InAl$_{2}$B$_{2}$N$_{5}$ (space group #44), -1.5% strain applied along the [001] axis / DSH / calculated smallest valence-to-conduction band gap at the same k-point: 4.320 eV
SrAl2GaSi (space group I4mm) / PBEsol / min. optical phonon freq. at Γ (imag. as negative): 105.5 cm^-1
MgSe (space group R3m), +3% uniaxial strain along [1-100], other dimensions held / HSE06 / calculated electronic band gap: 3.43 eV; vs expt.: unstrained MgSe (zinc blende, F-43m): band gap 4.05 eV (300 K)
LaYCu2Ge2 (space group P-3m1) / r2SCAN / E$_{f}$: -0.77 eV atom⁻¹
CdLaAuGa (space group F-43m) / r2SCAN / DOS within ~0.2 eV of E$_{F}$: 0.383 states/eV per atom
LaY$_{3}$ intermetallic (space group #187) / r²SCAN+SOC / atomic volume: 34.7 Å3/atom
B$_{6}$N$_{2}$P$_{2}$SbAs (space group #1) / LDA / hole eff. mass (directional harmonic avg.): 0.445 mₑ
SrCaAuSb (space group F-43m) / r2SCAN / hole eff. mass (directional harmonic avg.): 0.122 mₑ
TiMo$_{3}$ intermetallic (space group #129) / HSE06 / atomic volume: 15.5 Å3/atom
VCu$_{7}$ intermetallic (space group #225) / r2SCAN / theoretical density: 8.565 g/cm³ / nearest-neighbor distance averaged over all atoms: 2.571 Å / lattice parameter along the a axis: 7.271 Å / average Cu-site bond length (12 nearest neighbors): 2.571 Å
TiGeO$_{4}$ (space group #119) / AM05 / atomic volume: 11.3 Å3/atom
Rb$_{2}$LiGaF$_{6}$ (rubidium lithium gallium fluoride) (space group #225) / r2SCAN / calculated smallest valence-to-conduction band gap at the same k-point: 7.419 eV